Calculated properties

Calculations on a neutral O vacancy (V_O) (site 4 of 5) in Fe9O10 in P-1, triclinic (38-atom supercell) with HSE06 hybrid DFT (remark: not the ground state) yield an electronic density of states near the Fermi level (within about 0.4 eV) of 0.027 states/eV per atom, a spin polarization around the Fermi energy of -99.74 %, a total magnetization of the cell of 74 Bohr magnetons and a highest spin moment of any atom of 3.996 Bohr magnetons.

Calculations on a substitutional Ag impurity at the Rh site (Ag_Rh) in TaNbMoRh in F-43m, cubic (sublattice concentration 1/8) with DFT-LDA yield an electronic density of states near the Fermi level (within about 0.4 eV) of 0.891 states/eV per atom.

Calculations on Cu3S2Cl2 in I213, cubic with WC yield an electronic density of states near the Fermi level (within about 0.4 eV) of 0.843 states/eV per atom.

Calculations on a neutral Ag vacancy (V_Ag) (6-fold site) in Ca3Ag4Al7 in P-1, triclinic (28-atom supercell) with r2SCAN meta-GGA yield an electronic density of states near the Fermi level (within about 0.4 eV) of 0.364 states/eV per atom.

Calculations on a neutral Fe-on-Pt antisite in Mn2Fe3PtNi2 in Pm (32-atom cell) with r2SCAN meta-GGA yield an electronic density of states near the Fermi level (within about 0.4 eV) of 0.652 states/eV per atom, a spin polarization around the Fermi energy of -52.53 %, a total magnetization of the cell of 74.84 Bohr magnetons and a highest spin moment of any atom of 3.738 Bohr magnetons.

With DFT (PBEsol), we obtain for a substitutional vanadium impurity at the Co site (6-fold site) in Hf4Co7Ge6 in Im-3m, cubic (sublattice concentration 1/14) an electronic density of states near the Fermi level (within about 0.4 eV) of 0.517 states/eV per atom.

Calculations on a substitutional Al impurity at the Ge site (Al_Ge) in ZnGeAs2 (zinc germanium arsenide) in P-4m2, tetragonal (sublattice concentration 1/8) with HSE06 hybrid DFT yield an electronic density of states near the Fermi level (within about 0.4 eV) of 0.199 states/eV per atom.

Calculations on Pd7InSb2 in I4/mmm, tetragonal with MVS yield an electronic density of states near the Fermi level (within about 0.4 eV) of 0.336 states/eV per atom.